Compound, Space group, Case, Theory, Remark, a_iso(²⁷Al) [MHz], Axial part b of the aluminum-27 hyperfine interaction (A∥ = A_iso + 2b) [MHz]
AlN, -, "complex formed by a scandium-for-aluminum substitution and a zirconium-for-aluminum substitution, charge -1, spin 1, about Cs symmetry, nucleus: Al with 4 N at 1.80 to 1.91 Å, 3.2 Å from the atom with the most spin, mean of 2 alike", HSE, the isotropic part lacks core polarization, 11.3, 0.71
α-Al2O3, "R-3c, no. 167", "tantalum at an interstitial site, charge +1, spin 1, about S6 symmetry, nucleus: Al with 6 O at 1.85 to 1.98 Å, 5.15 Å from the atom with the most spin, mean of 6 alike", r²SCAN on HSE06 geometries, the isotropic part lacks core polarization, 0.68, 0.19